First-principles data

Si(100)-(2×1):H, one H per surface dimer atom, reaction Si-H* + SiMe3(NEt2) → Si-SiMe3* + HNEt2 (ligand exchange on a hydrogen-ended surface), cell cross-section 1.18 nm² parallel to the surface by r2SCAN+rVV10 (remark: not checked against measurements) -> ΔE‡ (from the adsorbed state) 1.23 eV, transition-state energy relative to the separated reactants 0.68 eV, backward barrier from the adsorbed products 0.95 eV, overall energy barrier including desorption (largest rise from any state to a later one) 1.23 eV
dried a-SiO2 substrate with strained Si exposed at the surface and free OH at 1.4 groups/nm², reaction SiH4 → SiH3* + H*, cell footprint 1.45 nm² by rev-vdW-DF2//r2SCAN+rVV10 (remark: r2SCAN+rVV10 missed its lab check on barriers; one patch of a glass that a learned potential made; the slab has a lower form) -> barrier height measured from the adsorbed state 0.38 eV, transition-state energy relative to the separated reactants 0.08 eV